DFT results

At the optB86b-vdW level, a bilayer of α-In2Se3-type In2S3 (fourfold side down) on α-In2Se3-type In2S3 (fourfold side up) in AcBbA AbBcA stacking (under a vertical pressure of 8 GPa, sites lettered from the bottom, anions in capitals) (remark: not checked against measurements; a layer's own planes slip at some shifts, so it may keep its form only by symmetry) shows an energy (enthalpy) relative to AcBbA BcCaB stacking of 575.68 meV per unit cell and an interlayer spacing between the facing atomic planes of 3.070 Å.